First-principles data

Within r²SCAN, C16 Al2Cu is found to have a DOS near EF (about ±0.4 eV) of 0.319 states/eV per atom, a directionally averaged bare plasma frequency of 8.663 eV, an unscreened plasma energy in the basal plane of 8.447 eV, a Drude plasma energy ħω_p along the c axis of 9.081 eV, a direction-averaged ρλ of 7.958 10⁻¹⁶ Ω m² and a basal-plane ρλ of 8.615 10⁻¹⁶ Ω m².
RhIn (space group No. 166) was studied in WC, where its DOS near EF (about ±0.4 eV) equals 0.505 states/eV per atom.
Within GGA-PBEsol, LaNiPdAs2 (space group No. 22) is found to have a DOS near EF (about ±0.4 eV) of 0.457 states/eV per atom, an ω_max(Γ) of the simulation cell of 237.0 cm-1 and a mixing enthalpy with respect to I4/mmm LaNi2As2 and I4/mmm LaPd2As2 of 40.93 meV/atom.
Within r²SCAN, Fe2Co2Ni3Pt (space group No. 69) is found to have a DOS near EF (about ±0.4 eV) of 0.576 states/eV per atom, a spin polarisation in the vicinity of the Fermi level of -51.47 %, a Voigt–Reuss–Hill shear modulus of 94.44 GPa, a Hill-averaged Young's modulus of 246.3 GPa, an ω_max(Γ) of the simulation cell of 297.5 cm-1 and a maximum local spin moment of 3.129 μ_B.
Within WC, Ru2AlSn (space group No. 123) is found to have a DOS near EF (about ±0.4 eV) of 0.512 states/eV per atom.
β-Nb2N was studied in LDA, where its DOS near EF (about ±0.4 eV) equals 0.445 states/eV per atom.
Within HSE, Lu6TaO12 (space group No. 148) (remark: doubtful: the average over energy may be far from the value at the Fermi level itself, and can even change the other way) is found to have a DOS near EF (about ±0.4 eV) of 0.417 states/eV per atom.
CuRuCo4Ni4 (space group P2/m) was studied in LDA, where its DOS near EF (about ±0.4 eV) equals 1.308 states/eV per atom, its spin polarisation in the vicinity of the Fermi level equals -38.61 % and its maximum local spin moment equals 1.592 μ_B.
Hf2MoIn (space group No. 65) was studied in AM05, where its DOS near EF (about ±0.4 eV) equals 0.576 states/eV per atom.
Within rVV10, Cu7AgS4 (space group No. 8) is found to have a DOS near EF (about ±0.4 eV) of 0.122 states/eV per atom and an ω_max(Γ) of the simulation cell of 294.2 cm-1.
YTiB4 (space group No. 51) (2 + 2 superlattice) was studied in MS0, where its DOS near EF (about ±0.4 eV) equals 0.242 states/eV per atom.
PtPd2Cd (space group Cmmm) was studied in GGA-PBEsol, where its DOS near EF (about ±0.4 eV) equals 0.832 states/eV per atom.
Within LDA, CaMo2O5 (space group No. 11) (+1.5% biaxial strain in the (100) plane) is found to have a DOS near EF (about ±0.4 eV) of 0.441 states/eV per atom.
Within HSE, Zr3Ru2NbN6 (space group No. 156) is found to have a DOS near EF (about ±0.4 eV) of 0.172 states/eV per atom.
Within vdW-DF-cx, CaCdRuZn3 (space group No. 160) is found to have a DOS near EF (about ±0.4 eV) of 0.389 states/eV per atom.
Rh2AlSi2 (space group No. 12) was studied in r²SCAN, where its DOS near EF (about ±0.4 eV) equals 0.229 states/eV per atom.
MnP-type IrSi was studied in HSE, where its DOS near EF (about ±0.4 eV) equals 0.226 states/eV per atom.
Within MVS, 4Hb-TaS2 (-1% biaxial strain in the (0001) plane) is found to have a DOS near EF (about ±0.4 eV) of 0.487 states/eV per atom.
Cr2Ni3Pt3 (space group No. 69) was studied in LDA, where its DOS near EF (about ±0.4 eV) equals 1.268 states/eV per atom, its spin polarisation in the vicinity of the Fermi level equals 59.61 % and its maximum local spin moment equals 2.264 μ_B.
AlB2-type MoB2 was studied in optB86b-vdW, where its DOS near EF (about ±0.4 eV) equals 0.496 states/eV per atom.
Within HSE, RuPt (space group No. 51) (on the lattice of FePt) is found to have a DOS near EF (about ±0.4 eV) of 1.118 states/eV per atom.
Within HSE, Pt2B (space group No. 140) (on the lattice of Co2B) is found to have a DOS near EF (about ±0.4 eV) of 0.236 states/eV per atom and an ω_max(Γ) of the simulation cell of 681.2 cm-1.
Within vdW-DF-cx, W2TiMoTe8 (space group No. 156) is found to have a DOS near EF (about ±0.4 eV) of 0.288 states/eV per atom.
Within r²SCAN, Ti3MoW2Ge2Si (space group No. 38) is found to have a DOS near EF (about ±0.4 eV) of 0.704 states/eV per atom, an ω_max(Γ) of the simulation cell of 467.0 cm-1 and a mixing enthalpy with respect to P-62m Ti3Mo3Ge2Si and P-62m Ti3W3Ge2Si of -1.329 meV/atom.